crystal; space group; case; functional; remark; E_form [eV atom⁻¹]
tetragonal K2NiCl5; I4mm; -; PBEsol; -; -1.3
monoclinic Pb4ZnTe5; C2/m; -; MACE-MPA-0 (machine-learned potential); -; -0.4
RbAuTeSe2; C2/c; -; PBEsol+D3(BJ); doubtful: it includes the strain energy of another functional's geometry; -0.4
orthorhombic HgSnSeTe; Amm2; -; HSE06; doubtful: it includes the strain energy of another functional's geometry; -0.1
hexagonal YGe2; P6/mmm; -; r2SCAN; -; -0.5
rhombohedral Al2B3N3Sb2; R3m; -; rev-vdW-DF2; -; 0.0
tetragonal C6H8FNO2; P4_1; -; rVV10; -; -0.3
GaPdMn2N; P4/mmm; -; rSCAN; "not the ground state; doubtful: it relaxed to a cell whose proportions differ from the given one's by over 8%"; -0.3
orthorhombic FePt5; Cmmm; FM; PBEsol; -; -0.1
tetragonal Ba2SnGeO6; P4/mmm; -; optB86b-vdW; doubtful: it includes the strain energy of another functional's geometry; -2.4
trigonal Mg2Ti4CN; P-3m1; -; PBEsol; -; -0.8
monoclinic Co4PdFe; Cm; -; PBEsol; -; 0.1
orthorhombic Ti2WSn; Cmcm; -; vdW-DF3-opt2; doubtful: it includes the strain energy of another functional's geometry; -0.3
monoclinic Cu2B2S3Se; Pc; -; PBEsol; -; -0.3
tetragonal Pd2NiSn; P4/mmm; -; PBEsol; -; -0.4
triclinic PbCdSn2Se4; P-1; -; PBEsol; -; -0.5
trigonal WTaSi4C6; P3m1; -; PBEsol; -; 0.1
tetragonal PtIn3; I4/mmm; -; vdW-DF-cx; -; 0.0
orthorhombic WCo; Pmma; -; HSE06; -; 0.5
trigonal NaTiS2; P-3m1; -; PET-OMat-S (machine-learned potential); -; -1.4
NOBr; Pnma; -; LDA; -; -0.4
orthorhombic InB2N2As; Fmm2; -; r²SCAN+rVV10; -; -0.3
TiHfTaSe6; P3m1; -; r²SCAN+rVV10; -; -1.2
cubic Mn2IrIn; F-43m; -; SevenNet-l3i5 (machine-learned potential); -; 0.0